| Crystal | Space group | Case | Theory | Remark | Result |
|---|---|---|---|---|---|
| Nb2RuSi2 | C2/m, #12 | point defect V_Si^{×}, 30-atom cell, from the pure elements | mBEEF | doubtful: it includes the strain energy of another functional's geometry | formation energy 3.79 eV |
| Fe13Ir3 | P4/mmm, #123 | - | LDA | doubtful: it includes the strain energy of another functional's geometry | formation enthalpy 0.11 eV atom⁻¹ |
| Pt3SeS3Te2 | P3m1, #156 | point defect V_Te^{×} (site 2 of 2), 36-atom cell, from the pure elements | rVV10 | - | formation energy 1.52 eV |
| AgAuS2 | P2_1/c, #14 | - | PBEsol | - | B_0 43 GPa |
| CdS | R3m, #160 | (11-20) surface, 8.2 Å film | HSE06 | - | mean nearest-neighbor separation 2.480 angstrom; z_max − z_min of the slab's atomic positions 6.585 angstrom; min. internuclear distance 2.450 angstrom |
| ordered In0.6Ga0.2Al0.2Sb | Imm2, #44 | point defect V_In^{×} (site 2 of 3), 30-atom cell | HSE06 | - | computed largest gap near E_F 0.446 eV; computed highest occupied to lowest unoccupied eigenvalue gap 0.000 eV |
| RbHSeO4 | P1 | - | LDA | - | computed largest gap near E_F 3.882 eV; computed highest occupied to lowest unoccupied eigenvalue gap 3.882 eV |
| ZrMo2O8 | C2/m, #12 | point defect Sc_Zr, 1 in 4 | LDA | doubtful: it includes the strain energy of another functional's geometry | ΔE_sub 3.42 eV |
| InScO3 | R3m, #160 | point defect V_Sc^{×}, 35-atom cell, from the pure elements | SevenNet-0 (machine-learned potential) | - | formation energy 13.19 eV |
| CsAlCl4 | Pnma, #62 | (100) surface, 17.5 Å film | HSE06 | - | mean nearest-neighbor separation 2.383 angstrom; z_max − z_min of the slab's atomic positions 16.94 angstrom; min. internuclear distance 2.132 angstrom |
| RuIr2NiAl4 | P4mm, #99 | (110) surface, 6.3 Å film | HSE06 | - | DOS within ~0.2 eV of E_F 0.346 states/eV per atom |
| Rb2CuCl2Br2 | Cmce, #64 | (110) surface, 9.8 Å film | LDA+U | doubtful: it includes the strain energy of another functional's geometry | surface energy γ 0.24 J/m2 |
| NbNiB2 | Pnma, #62 | - | LDA | doubtful: the average over energy may be far from the value at the Fermi level itself, and can even change the other way | DOS within ~0.4 eV of E_F 0.392 states/eV per atom |
| ordered In0.125Ga0.875P0.25As0.75 | Cmm2, #35 | point defect In_Ga^{×} (site 1 of 5), 32-atom cell, from the pure elements | AM05 | doubtful: it includes the strain energy of another functional's geometry | formation energy 0.34 eV |
| SnGe2 | Pmm2, #25 | point defect F_i^{×}, 24-atom cell | r²SCAN | - | largest displacement magnitude among host-lattice atoms 0.131 angstrom |
| TiAuZn2 | Fm-3m, #225 | point defect Au_Zn^{×}, 32-atom cell | r²SCAN | - | mean outward relaxation of the nearest neighbours around the defect 0.069 angstrom; largest displacement magnitude among host-lattice atoms 0.131 angstrom |
| MnFe2Ni | P3m1, #156 | (11-20) surface, 7.3 Å film | HSE06 | - | magnetic moment per atom 2.79 μB/atom |
| Hf2Zr2C3O | R-3m, #166 | point defect V_C^{×} (next to 6 Hf), 32-atom cell | BEEF-vdW | - | DOS within ~0.4 eV of E_F 0.278 states/eV per atom |
| Ti2Mo | I4/mmm, #139 | - | PBEsol | - | DOS within ~0.4 eV of E_F 1.502 states/eV per atom |
| In4Ga3As6Sb | R3m, #160 | point defect Sb_In^{×} (site 4 of 4), 42-atom cell | PBEsol | - | computed highest occupied to lowest unoccupied eigenvalue gap 0.000 eV |
| YTiSi2O7 | C2, #5 | point defect H_O (site 2 of 4), 7.14% H | PBEsol+DMFT | - | largest persistent d-electron local moment in the paramagnet 1.888 μ_B; largest unscreened (instantaneous) d-shell local moment 2.041 μ_B |
| Mo10B5C | P2, #3 | close pair | HSE06 | - | DOS within ~0.4 eV of E_F 0.431 states/eV per atom |
| Nb4W3Mo2 | P-3m1, #164 | (10-10) surface, 15.6 Å film | SevenNet-l3i5 (machine-learned potential) | - | surface energy γ 3.06 J/m2 |
| In2TeSe | Cm | sheet, 4 layers | HSE06+D3 | - | computed E_g^dir 1.778 eV; orientationally averaged effective hole mass (harmonic average) 1.597 mₑ |
| RuCo5Ni4 | Pm | Mn substituting for Co (site 3 of 5), 10% Mn | PBEsol | - | DOS within ~0.4 eV of E_F 1.188 states/eV per atom; degree of spin polarisation around E_F -16.94 %; total spin moment m_s of the cell 22.91 μ_B; largest local magnetic moment (spin contribution) 2.601 μ_B |
| Ca2Rh3PtSn4 | P-4m2, #115 | point defect V_Rh^{×} (5-fold site), 30-atom cell | HSE06 | - | DOS within ~0.4 eV of E_F 0.424 states/eV per atom |
| Sc4C2SbTe | P-6m2, #187 | - | PBEsol | - | computed E_g 0.00 eV |
| InGaAlN3 | Cc | Zn substituting for In, 1 in 6 | PET-OMat-S (machine-learned potential) | - | ΔE_sub 0.51 eV |
| Ba2LaTaO6 | R-3, #148 | point defect Mg_Ba, 1 in 6 | HSE06 | - | computed largest gap near E_F 5.099 eV; computed highest occupied to lowest unoccupied eigenvalue gap 5.099 eV |
| Nb8Co | I4/mmm | (100) surface, 14.4 Å film | r²SCAN | - | magnetic moment per atom 0.16 μB/atom |
| ScZr3Cu4 | P4/mmm, #123 | (110) surface, 4.5 Å film | HSE06 | - | E_vac − E_F 3.40 eV |
| BaPtZn | P6_3/mmc, #194 | (11-20) surface, 4.4 Å film | PBEsol | doubtful | DOS within ~0.2 eV of E_F 0.569 states/eV per atom |